DFT results

alpha-Al2O3 [R-3c], interstitial Ta by hybrid DFT (HSE06) (remark: the guest may have taken a host atom's site) => distance between Ta and its nearest neighbor O in the +5 charge state 1.85 Å, distance between Ta and its nearest neighbor O in the +4 charge state 1.86 Å
ferroelectric LiNbO3, Ta at an interstitial site (Ta_i) by DD-RSH-CAM (remark: this charge state isn't settled) => distance between Ta and its nearest neighbor O in the +3 charge state 1.99 Å, distance between Ta and its nearest neighbor O in the +1 charge state 2.00 Å